{"formula": "zincite (ZnO)", "case": "O vacancy paired with an O vacancy, charge +1, spin 1/2, about C1 symmetry, nucleus: Zn with 3 O at 1.95 to 1.97 Å, 5.58 Å from the atom with the most spin", "xc": "PBEsol on HSE06 geometries", "remark": "this charge is never the stable one; the isotropic part lacks core polarization", "isotropic ⁶⁷Zn hyperfine coupling a [MHz]": 36.8, "axial ⁶⁷Zn hyperfine coupling b (A∥ = a + 2b) [MHz]": 1.51}
{"formula": "indium gallium zinc oxide InGaZnO4", "sg": "P2/m", "case": "O-site N paired with Zn-site Li, Ga and Zn ordered in rows, charge +3, spin 1/2, on the O site with 2 Ga and 2 Zn at a mean 1.99 Å, about C1 symmetry, nucleus: Zn with 4 O at 1.93 to 2.16 Å, 3.01 Å from the atom with the most spin", "xc": "DD-PBE0 on HSE06 geometries", "remark": "the isotropic part lacks core polarization", "isotropic ⁶⁷Zn hyperfine coupling a [MHz]": -1.18, "axial ⁶⁷Zn hyperfine coupling b (A∥ = a + 2b) [MHz]": 0.28}
{"formula": "Si-I", "case": "substitutional Zn paired with substitutional C, charge 0, spin 1, about C3v symmetry, nucleus: Zn with 1 C at 2.08 Å and 3 Si at 2.55 to 2.56 Å, part of the defect, 2.55 Å from the atom with the most spin", "xc": "r2SCAN on HSE06 geometries", "remark": "the isotropic part lacks core polarization", "isotropic ⁶⁷Zn hyperfine coupling a [MHz]": -16.5, "axial ⁶⁷Zn hyperfine coupling b (A∥ = a + 2b) [MHz]": -3.50}